{"formula": "rhombohedral In₂NSe", "sg": "R-3m, #166", "xc": "PBEsol+SOC", "density of states within about 0.2 eV of the Fermi level [states/eV per atom]": 0.249, "mean Fermi velocity [10⁵ m/s]": 9.371}
{"formula": "tetragonal WVSi", "sg": "I4mm, #107", "xc": "RPBE+SOC", "density of states within about 0.2 eV of the Fermi level [states/eV per atom]": 0.828, "mean Fermi velocity [10⁵ m/s]": 3.560}